Simulation summary

CsSm2CuSe4 (space group Cmcm) | r2SCAN+rVV10 | unsigned quadrupole coupling constant (QCC) of Cu 14.2 MHz | highest nuclear quadrupole resonance frequency of copper 7.59 MHz
hexagonal LaPdPt4 (space group P-6m2) | r2SCAN | unsigned quadrupole coupling constant (QCC) of Pd 120 MHz | highest nuclear quadrupole resonance frequency of palladium 36.1 MHz
orthorhombic C8H8Cl2N4Zn (space group Ccce) | r2SCAN+rVV10 | unsigned quadrupole coupling constant (QCC) of N 4.04 MHz | highest nuclear quadrupole resonance frequency of nitrogen 3.51 MHz | chlorine electric field gradient (V_zz) 7.12 ×10²¹ V/m² | Cl-site field-gradient asymmetry parameter 0.06 | unsigned quadrupole coupling constant (QCC) of Cl 14.1 MHz | highest nuclear quadrupole resonance frequency of chlorine 7.04 MHz
Sr2ZrPd3Sb4 (space group P-4m2) | r2SCAN | unsigned quadrupole coupling constant (QCC) of Zr 8.29 MHz | highest nuclear quadrupole resonance frequency of zirconium 2.49 MHz